amorphous Ga-Zn-O with Ga:Zn = 1:5, O atom (of a hydroxyl; neighbours Zn at 1.98 Å (which has 4 O), Zn at 2.12 Å (4 O), Zn at 2.25 Å (3 O); H at 0.994 Å; 0.99 Å from the defect) at interstitial H (charge -1; as a hydroxyl; nearest metals Zn at 2.5 Å, Zn at 2.5 Å, Zn at 2.8 Å, Zn at 2.9 Å and Ga at 3.0 Å) by r2SCAN (remark: such values missed their lab check; a learned potential made the glass; metals trap two of the electrons, and in HSE06 such forms are almost never as stable as charge +1; includes a lasting rearrangement of the glass) -> quadrupole coupling C_Q of ¹⁷O -4.12 MHz, field-gradient asymmetry η 0.46
Al(CH3)3* → Al(CH3)2* + CH3* over Al3Sc(111) terminated by Al and Sc, N(CH3)2 precoverage 4.3 nm⁻², 1.16 nm² surface supercell by RPBE//rev-vdW-DF2 (remark: the surface itself rearranges; the saddle has no imaginary mode on a rigid slab; the layer rearranges into a higher form than its reference, and a lower one may exist; the barrier may be too low, as DFT didn't follow the whole path; the reactant is unbound in this method, so this means little) -> activation barrier from the adsorbed reactant 1.67 eV
diamond cubic silicon, fluorine at an interstitial site complexed with a substitutional germanium atom, N↑ − N↓ equivalent to 1 μB at q = 0 and 0 μB at q = -1, higher-lying local minimum at q = 0 by HISS (remark: one charge is never the lowest (negative U); the pair isn't bound at some charges; from an extrapolated curve; such values missed their lab check) -> relaxation energy (charge 0, from the geometry of charge -1) 0.28 eV, Huang Rhys factor (charge 0, from the geometry of charge -1) 10
amorphous In-Ga-Zn oxide (In:Ga:Zn = 5:1:6), Ga atom (bonded to 4 O at 1.81 to 1.89 Å), defect-free, quenched sample 7 by r2SCAN (remark: such values missed their lab check; a learned potential made the glass) -> quadrupole coupling C_Q of ⁷¹Ga -16.7 MHz, field-gradient asymmetry η 0.74